First-principles data

compound	symmetry	system	functional	remark	result
4H-carborundum	P6_3mc	B–O defect pair (B_C–O_i), 4H polytype, charge +2, spin 1/2, on the quasi-cubic site of C, about Cs symmetry, nucleus: Si with 3 C at 1.84 to 1.86 Å and 1 B at 1.96 Å, 1.96 Å from the atom with the most spin, mean of 2 alike	PBEsol on HSE06 geometries	-	net spin on the atom (in its Voronoi cell) 0.075 electrons
NH2NH(ads) on Mo(111)	-	-	rev-vdW-DF2	-	net Bader charge on the adsorbate -0.53 e; work function change on adsorption (one adsorbate per 1.2 nm²) -0.61 eV; highest harmonic wavenumber of the adsorbate 3353 cm-1
O2 adsorbed on bare α-MoO3(010)	-	coverage 0.77 per nm², intact	r2SCAN+rVV10	not checked against measurements	adsorption energy (negative if bound) -0.14 eV
Al0.25Ga0.75N capped with Si3N4 on its polar surfaces	-	Si atom (bonded to 4 N at 1.65 to 1.85 Å; 5.1 Å into the amorphous Si3N4 from the interface at the metal face (0001) of Al0.25Ga0.75N) in a stack	r2SCAN ΔSCF on HSE06 geometries	atoms' shifts narrowly missed their lab check; one small model of the interface; the frozen core made Si's shifts 12% too large in test molecules	core-level Si 2p binding-energy shift (relative to the mean line inside the amorphous Si3N4) 0.28 eV
clean RuAl(110) surface	-	Hf atom (bonded to 4 I, and to 2 Ru and 2 Al of the surface) of intact adsorbed HfI4, surface coverage 1.00 nm⁻²	PBEsol ΔSCF on r2SCAN+rVV10 geometries	not checked against measurements; partly dissociated, with a bond stretched by over 18%; less sure for a transition metal in a compound	core-level Hf 4f7/2 binding-energy shift (relative to Hf bonded to 4 I in gaseous HfI4, after adding the adsorbate-free surface's work function) -2.88 eV
β-Si3N4(0001) termination carrying 6.0 NH2 + 6.0 NH per nm²	-	Hf atom (in C4H12HfN2; bonded to 2 N, and to 3 N of the surface) of the adsorbed product of the step N-H* + N-Hf(NMe2)3* → (N)2Hf(NMe2)2* + HNMe2 (earlier: Hf(NMe2)4 binds at N-H and loses NMe2 as HNMe2), surface coverage 0.67 nm⁻²	r2SCAN ΔSCF on r2SCAN+rVV10 geometries	its lab check passed, but had no case like this; its calibration, in a metal, may not carry over; the product may have lower forms; less sure for a transition metal in a compound	core-level Hf 4f7/2 binding energy (from the vacuum level of the adsorbate-free surface, calibrated to one measured line) 19.26 eV
monoclinic (P21/c) Hf0.5Zr0.5O2 with Gd on 6.25% of the cation sites and F on 3.12% of the anion sites	-	stress-free, one quasi-random Hf15Zr15Gd2O62F2 cell	DFT-r2SCAN	not checked against measurements	energy relative to the polar Pca21 phase -45.7 meV per formula unit
wurtzite gallium mononitride	-	W interstitial (W_i), net spin moment: 0 μB for charge +6, 1 μB for charge +5, metastable defect configuration for charge +5	DFT-HSE06	the same atoms are lower as another defect; an unsure charge correction; such energies were too low in their lab check	vertical emission energy if radiative (electron capture at charge +6) 2.19 eV; vertical photoionization energy (hole release from charge +6) 1.02 eV
the reaction RuCl4(g) + 4 SiH(CH3)3(g) → Ru(s) + 4 SiCl(CH3)3(g) + 2 H2(g)	-	-	ωB97M-V with measured sublimation enthalpies	this method missed its lab check	reaction enthalpy at 298 K -7.24 eV
F occupying the oxygen site in a-Ga2O3	-	O site originally coordinated by three Ga at 1.85, 1.85 and 1.96 Å, Fermi level at the CBM, relative to ½F2 and ½O2	DD-PBE0	a learned potential made the glass; not checked against measurements; one site in one model	formation energy (charge +1) 0.19 eV
bare Mo(110) surface versus a methylated amorphous SiO2 surface used to model SiOCH, with 2.8 Si-CH3 and 1.4 OH per nm²	-	initial uptake of bis(ethylcyclopentadienyl)ruthenium after the inhibitor ethanol (100 Pa; a layer with a one-molecule gap in each cell wherever it stays), precursor partial pressure 10 Pa	transition-state theory on optB88-vdW//r2SCAN+rVV10 (no better than guessing on published processes)	r2SCAN+rVV10 missed its lab check on sticking probabilities; first steps on ideal surfaces, not a film's selectivity; one patch of a glass that a learned potential made; the slab may have a lower form; this approach missed its lab check on selectivity; uptake on Mo(110) is rough; uptake on SiOCH is rough	log10 of the uptake rate on Mo(110) over that on SiOCH (250 °C) 7.1; log10 of the uptake rate on Mo(110) over that on SiOCH (350 °C) 5.1
Zr2Sb (zirconium antimonide)	I4/mmm	r2SCAN-optimized geometry	LAK	-	ballistic conductance per area (across the (001) plane) 0.257 ×10¹⁵ S/m²; ballistic conductance per area (across the (100) plane) 0.506 ×10¹⁵ S/m²; ballistic conductance per area (across the (110) plane) 0.452 ×10¹⁵ S/m²; ballistic conductance per area (across the (101) plane) 0.497 ×10¹⁵ S/m²; ballistic conductance per area (across the (111) plane) 0.449 ×10¹⁵ S/m²
decomposition of H2O* into OH* and H* over Si/Ti-terminated TiSi2(131) in the C54 phase (lattice constants ordered a < b < c)	-	-	harmonic transition-state theory on optB88-vdW//rev-vdW-DF2	the same calculation in rev-vdW-DF2 missed its lab check on barriers	log10 of the forward rate constant in s⁻¹ (200 °C) 9.2; log10 of the forward rate constant in s⁻¹ (300 °C) 9.7; log10 of the forward rate constant in s⁻¹ (400 °C) 10.1; log10 of the backward rate constant in s⁻¹ (300 °C, per site at unit coverages) 2.3; log10 of the reaction probability per collision from the gas (300 °C) 0.0
quartz (silicon(IV) oxide)	P3_221	Al–Ge defect pair (Al_Si–Ge_Si), charge 0, spin 1/2, about C1 symmetry, nucleus: Si with 4 O at 1.60 to 1.62 Å, 3.89 Å from the atom with the most spin	DFT-HSE06	HSE06, which gave the structure, may spread the hole too far; the isotropic part lacks core polarization	isotropic ²⁹Si hyperfine coupling a 7.31 MHz; axial ²⁹Si hyperfine coupling b (A∥ = a + 2b) -0.68 MHz
RhAl	Pm-3m	free-standing 1.83 nm diameter [110] nanowire, 84 atoms per repeat, as Al42Rh42	DFT-r2SCAN	-	density of states at the Fermi level 0.329 states/(eV atom)
monoclinic hafnium(IV) oxide	P2_1/c	Ti–vacancy defect pair (Ti_Hf–V_O), charge -2, spin 1, on the O site with 4 Hf at a mean 2.20 Å, about C1 symmetry, nucleus: Hf with 7 O at 2.04 to 2.27 Å, 3.37 Å from the atom with the most spin	r2SCAN on HSE06 geometries	hardly checked against measurements for such a metal; the isotropic part lacks core polarization	isotropic ¹⁷⁷Hf hyperfine coupling a 3.09 MHz; axial ¹⁷⁷Hf hyperfine coupling b (A∥ = a + 2b) -0.18 MHz
association complex formed by AlF3 and SiH2Cl2 in the gas phase before they exchange ligands to yield AlClF2 and SiH2ClF	-	singlet state	PBE0-D3(BJ)//ωB97X-D3(BJ)	not checked against measurements	enthalpy at 298 K relative to the separated reactants -58.6 kJ/mol
ZrN (zirconium(III) nitride)	Fm-3m	free-standing [110] nanowire (d = 0.81 nm), 14 atoms per unit cell, composition Zr7N7	PBEsol on rescaled r2SCAN geometries	not checked against measurements	excess energy over the bulk crystal (0 K) 0.978 eV/atom; excess energy per nominal surface area (0 K) 2.69 J/m²
Σ43 (556)[1-10] symmetric tilt grain boundary in bcc Ta	-	-	PBEsol + SOC + Landauer transport	the same calculation in r2SCAN missed its lab check; a lower structure may exist; may depend on the cell's size	specific resistance 1.13 fΩ m²; mean electron reflection probability 66.4 %; Landauer conductance per area 0.5892 ×10¹⁵ S/m²
first Si-N hydrolysis transition state (SiCN cluster model Si(OH)3-NHCH3, aqueous)	-	3 further explicit waters, in pure water, associative path; at this point: Si-O forms and H transfer	B3LYP-D4/C-PCM	-	Si-N distance (bond to the leaving group) 1.942 Å; magnitude of the imaginary frequency 796 cm-1; Si-O distance (forming bond) 1.991 Å; angle between the forming bond and the bond to the leaving group 174 degrees
HF2⁻ attack on Si(OH)2F-OH in aqueous solution with Si–O bond cleavage	-	1 M etchant, 3 more waters treated explicitly, associative channel	PBE0-D3(BJ)/SMD//B3LYP-D4	this method missed its lab check	Gibbs energy barrier at 25 °C (largest rise from the reactants or any minimum reached first) 32.9 kJ/mol; log10 of the Eyring rate per bond in s⁻¹ (25 °C, 1 mol/L of etchant) 7.0
EtNH2 adsorbed on bare Si(100), with buckled dimers (p(2×2))	-	associative (non-dissociative) adsorption at 0.85 nm⁻²	rev-vdW-DF2//r2SCAN+rVV10	the same calculation in r2SCAN+rVV10 missed its lab check	adsorption energy (negative if bound) -1.81 eV
ZnInGaO4	R3m	Bi on Ga's site	DFT-r2SCAN	-	unpaired electrons (charge +2) 0.0; unpaired electrons (charge +1) 1; unpaired electrons (charge 0) 0.0; local moment on the Bi atom (charge +1, in its PAW sphere) 0.11 μB
zb-AlN with 18.8% of the cations replaced by Zn and 6.25% of the N sites left vacant for charge compensation	-	fully relaxed, single Al39Zn9N45 SQS	r2SCAN+rVV10	not checked against measurements	energy relative to the wurtzite phase 81.0 meV per formula unit